Simulation summary

PBEsol gives BaMoSe₃ (P6₃/mmc, No. 194) (at 3 GPa) an atomic volume of 24 A^3/atom.

HSE06 predicts that Mg₃Nb₂O₈ (C2/m, No. 12) has a strong-absorption onset (α = 10 μm⁻¹) of 6.417 eV, an optical reflectivity at a wavelength of 589 nm of 9.935 %, a refractive index at 589 nm of 1.921, an extinction coefficient k at 589 nm of 0.000, a refractive index at 193 nm of 2.737 and an extinction coefficient k at 193 nm of 0.149.

r2SCAN gives AlSiO₃ (P3̄1m, No. 162) (+1.5% biaxial strain in the (0001) plane) a hole conductivity effective mass (directional harmonic mean) of 0.860 m₀, an energy relative to the unstrained structure of 6.198 meV per atom and a ⟨σ∥⟩ (tension positive) of 6.336 GPa.

optB88-vdW gives CrTa₄VB₆ (P2/m, No. 10) a theoretical energy band gap of 0.0 eV.

HSE06 gives BaSrIn₄O₈ (Pm, No. 6) a theoretical energy band gap of 3.6 eV.

r2SCAN gives Nb₅Mo (P4/mmm, No. 123) (+3.6% shear strain between [001] and [110]) an average distance from each atom to its closest neighbor of 2.763 Å, a distance from molybdenum to the closest atom in its first coordination shell of 2.741 Å and a longest Mo–neighbour distance in the first coordination sphere of 2.845 Å.

MS-B86bl predicts that CuNiO₂ (I4₁22, No. 98) (+3% biaxial strain in the (100) plane, other dimensions held) has a DOS near EF (about ±0.2 eV) of 0.651 states/eV per atom.

mBJ gives Pb2P2O7 (C2/m) a hole conductivity effective mass (directional harmonic mean) of 0.919 m₀ and a median energy of optical excitations of 10.10 eV.

HSE06 gives Ba2PbS3 (P-3m1) a theoretical minimum direct energy gap of 2.825 eV.

HSE06+D3 gives SOCl₂ (P2₁/c, No. 14) (at 4 GPa) (remark: doubtful) a hole conductivity effective mass (directional harmonic mean) of 3.476 m₀.

PBEsol gives K2NaTa3O9 (P-3m1) (-1.6% biaxial strain in the (0001) plane) an energy relative to the unstrained structure of 7.526 meV per atom and a ⟨σ∥⟩ (tension positive) of -5.726 GPa.

WC gives Sc₂Nb₆AsP₃ (Amm2, No. 38) a DOS near EF (about ±0.4 eV) of 0.530 states/eV per atom.